First-principles data

crystal & space group & system & method & result \\
\hline
orthorhombic H$_2$HgNBr & No. 51 & - & r2SCAN+D3(BJ) & average electron effective mass 0.46 mₑ \\
orthorhombic Ba$_2$PbF$_6$ & No. 71 & - & HSE06 & E$_f$ -3.49 eV atom⁻¹ \\
cubic GdAuCu$_4$ & No. 216 & neutral Au-site vacancy, supercell size: 24 atoms, reference: pure elements & PBEsol & energy of formation 2.26 eV \\
Ga2AlN2As & Pm & neutral Al-on-Ga antisite (site 3 of 4), 24-atom cell, from the pure elements & r2SCAN & energy of formation -1.11 eV \\